At the r²SCAN+rVV10 level, Ni2FeSe6 [C2/m, #12] shows a partial DOS of Ni 3d states at EF per eV and Ni atom of 0.16, a partial DOS of Fe 3d states at EF per eV and Fe atom of 0.70 and a partial DOS of Se 4p states at EF per eV and Se atom of 0.23. At the r2SCAN level, TiFePtZn [F-43m] shows a partial DOS of Ti 3d states at EF per eV and Ti atom of 0.38, a partial DOS of Fe 3d states at EF per eV and Fe atom of 0.50, a partial DOS of Pt 5d states at EF per eV and Pt atom of 0.12 and a partial DOS of Zn 3d states at EF per eV and Zn atom of 0.009. At the r2SCAN level, Cs2RbMnH6 [I4/mmm, #139] shows a partial DOS of Mn 3d states at EF per eV and Mn atom of 0.046 and a partial DOS of H 1s states at EF per eV and H atom of 0.015. At the r2SCAN level, Ba2ZrVS6 [Fm-3m] shows a partial DOS of Ba 5d states at EF per eV and Ba atom of 0.038, a partial DOS of Zr 4d states at EF per eV and Zr atom of 0.045, a partial DOS of V 3d states at EF per eV and V atom of 0.67 and a partial DOS of S 3p states at EF per eV and S atom of 0.32.